Calculated properties

DFT (PBEsol) gives a neutral B interstitial in C15 ZrZn2 in Fd-3m (24-atom cell) a density of states within about 0.4 eV of the Fermi level of 0.759 states/eV per atom.

DFT (PBEsol) predicts that a neutral N vacancy (next to 2 In and 4 Sc) in BiSc2InN4 in P4/mmm (32-atom cell) has a density of states within about 0.4 eV of the Fermi level of 0.239 states/eV per atom.

r2SCAN+rVV10 gives C15 NbCr₂ in Fd-3m (remark: doubtful) a density of states within about 0.4 eV of the Fermi level of 0.921 states/eV per atom.

PBE+D3(BJ) predicts that niobium on the tantalum site in hexagonal TaMoS₂Te₂ in P-6m2 (substitution level 1/4) has a density of states within about 0.4 eV of the Fermi level of 0.530 states/eV per atom.

DFT (r2SCAN) gives Si substituting for Ge (site 6 of 6) in Ge3C in P3m1 (1 in 24) (remark: doubtful) a density of states within about 0.4 eV of the Fermi level of 0.141 states/eV per atom.

DFT (r2SCAN) predicts that a neutral Ru-on-P antisite in LaRu4P12 in Im-3 (34-atom cell) has a density of states within about 0.4 eV of the Fermi level of 0.264 states/eV per atom.

SCAN gives a neutral carbon vacancy in rhombohedral Zr₃CN in R3c (calculated in a cell of 30 atoms) a density of states within about 0.4 eV of the Fermi level of 0.619 states/eV per atom.

DFT (PBE) gives Ta substituting for Lu in LuOs2 in P63/mmc (25% Ta) a density of states within about 0.4 eV of the Fermi level of 0.902 states/eV per atom.

DFT (r2SCAN) predicts that a neutral gallium-on-arsenic antisite in trigonal Ga₂AsSb in P3m1 (calculated in a cell of 36 atoms) has a density of states within about 0.4 eV of the Fermi level of 0.183 states/eV per atom.

DFT (PBE) gives Pb substituting for Nb in TiNbCN in P4/mmm (1 in 8) a density of states within about 0.4 eV of the Fermi level of 0.380 states/eV per atom.

rev-vdW-DF2 gives chlorine on the selenium site (next to 2 Sn and 1 Ta) in monoclinic TaSnS₂Se₂ in Pm (substitution level 1/8) a density of states within about 0.4 eV of the Fermi level of 0.306 states/eV per atom.

DFT (LDA) gives orthorhombic AgCuNiSn in Pmm2 a density of states within about 0.4 eV of the Fermi level of 0.438 states/eV per atom.

optB88-vdW gives a neutral cobalt vacancy in rhombohedral CoNiGe₄ in R-3m (calculated in a cell of 24 atoms) a density of states within about 0.4 eV of the Fermi level of 0.444 states/eV per atom.

DFT (PBE) gives gallium on the aluminum site (6-fold site) in tetragonal Al₃S₄ in I4₁/amd (substitution level 1/12) a density of states within about 0.4 eV of the Fermi level of 0.202 states/eV per atom.

DFT (LDA) gives rhombohedral Si₇C in R3 (remark: doubtful) a density of states within about 0.4 eV of the Fermi level of 0.145 states/eV per atom.

DFT (PBEsol) predicts that Ga substituting for Si (site 1 of 7) in SnSi7 in P3m1 (1 in 28) has a density of states within about 0.4 eV of the Fermi level of 0.092 states/eV per atom.